Calculations on CdI2-type YbI2 (space group P-3m1) with HSE06+D3 (remark: doubtful: two programs disagree under rVV10) yield an electron effective mass of 0.56 electron masses.
Calculations on RuSb (space group Pnma) ((010)-plane biaxial strain: +2.4%) with DFT (LDA) yield a density of states within about 0.2 eV of the Fermi level of 0.859 states/eV per atom.
With r2SCAN+rVV10, we obtain for Pd3PtNi6 (space group Pm) (Pm order with 18% unlike pairs) a density of states within about 0.4 eV of the Fermi level of 0.876 states/eV per atom, a spin polarisation near the Fermi level of -64.40 % and a largest spin moment on one atom of 1.024 μB.
With DFT-HSE06, we obtain for Al3GaP2Sb2 (space group Cm) ((001)-plane biaxial strain: +2%) a calculated smallest direct gap of 0.850 eV, an energy relative to the unstrained cell of 7.788 meV/atom and a mean in-plane stress, positive in tension of 2.490 GPa.
Calculations on PdV4 (space group Fmmm) (at 8 gigapascals) with mBEEF yield a density of states within about 0.2 eV of the Fermi level of 1.176 states/eV per atom.
Calculations on V4W3 (space group I4/mmm) with DFT-r2SCAN yield a lattice constant a of 3.076 Å, a lattice constant c of 21.31 Å, a density of 12.44 g/cm³, a mean distance to the nearest neighbour of 2.642 Å, a shortest distance from W to its first shell of neighbours of 2.651 Å and a longest distance from W to its first shell of neighbours of 3.133 Å.
Calculations on Pb4Ge3Sn (space group Cmm2) ((100)-plane biaxial strain: +3%, cell clamped out of plane) with DFT-PBEsol (remark: doubtful) yield an energy relative to the unstrained cell of 15.02 meV/atom.
With optB88-vdW, we obtain for IrGe (space group P21/c) a density of states within about 0.2 eV of the Fermi level of 0.149 states/eV per atom.
With DFT-PBEsol, we obtain for BaYGe2 (space group Cmcm) a formation energy of -0.8 eV per atom.
With WC, we obtain for Y2SnTe4 (space group P1) (P1 order) (remark: doubtful: it includes the strain energy of another functional's geometry) a formation energy of -1.1 eV per atom.
With DFT-r2SCAN, we obtain for Al4GaNAs4 (space group Imm2) a calculated band gap of 0.2 eV.
Calculations on C6H8B2O4 (space group P-1) (-1.2% biaxial strain in the (010) plane) with HSE06+D3 yield an electron effective mass of 1.79 electron masses.
With DFT-PBEsol, we obtain for Al2Ga3In2N7 (space group R3m) a formation energy of -0.6 eV per atom.
With r2SCAN+SOC, we obtain for VSi2 (space group I4/mmm) (same cell size and shape as VGe2) a density of states within about 0.2 eV of the Fermi level of 0.441 states/eV per atom.
Calculations on Fe4Pd3Pt (space group I4/mmm) (ferromagnetic (110) sheets with alternating magnetization) with rMS-RPBEl yield a magnetic moment of 0.0 μB per atom.
Calculations on Mn5TiGe2 (space group P-4m2) (at 12 gigapascals) with PET-OMat-S (machine-learned potential) yield a volume of 11 Å³ per atom.